Simulation summary

* non-crystalline Ga-Zn oxide of metal composition Ga:Zn = 5:1, Ga atom (bonded to 4 O; 2.46 Å from the defect) at an O vacancy with two H 2.7 and 4.2 Å away (charge +2; as one H on metal and a hydroxyl; the missing O was bonded to 3 Ga; the metals nearest to the vacant site are Ga at 2.0 Å, Ga at 2.1 Å, Ga at 2.4 Å, Ga at 2.8 Å and Ga at 3.4 Å): HSE06 on r2SCAN geometries (remark: such values missed their lab check; a learned potential made the glass; the sign means little, as η is near 1) quadrupole coupling C_Q of ⁷¹Ga -17.7 MHz
* non-crystalline In-Ga oxide of metal composition In:Ga = 1:2, Ga atom (bonded to 4 O; 3.72 Å from the defect) at interstitial H (charge +1; as a hydroxyl; nearest metals Ga at 2.6 Å, Ga at 2.6 Å, Ga at 2.7 Å, Ga at 3.1 Å and In at 3.3 Å): HSE06 on r2SCAN geometries (remark: such values missed their lab check; a learned potential made the glass; includes a lasting rearrangement of the glass; the sign means little, as η is near 1) quadrupole coupling C_Q of ⁷¹Ga -25.3 MHz
* amorphous In-Ga oxide (In:Ga = 2:1), Ga atom (bonded to 6 O at 1.90 to 2.03 Å), defect-free, quenched sample 3: r²SCAN (remark: such values missed their lab check; a learned potential made the glass) quadrupole coupling C_Q of ⁷¹Ga -10.5 MHz, field-gradient asymmetry η 0.50
* non-crystalline In-Ga oxide of metal composition In:Ga = 1:5, Ga atom (bonded to 6 O; to 5 O without the defect; 2.57 Å from the defect) at interstitial H (charge -1; as a hydroxyl; nearest metals Ga at 2.6 Å, In at 2.7 Å, Ga at 2.8 Å, Ga at 3.1 Å and Ga at 3.2 Å): HSE06 on r2SCAN geometries (remark: such values missed their lab check; a learned potential made the glass; metals trap two of the electrons, and in HSE06 such forms are almost never as stable as charge +1; includes a lasting rearrangement of the glass) quadrupole coupling C_Q of ⁷¹Ga 4.1 MHz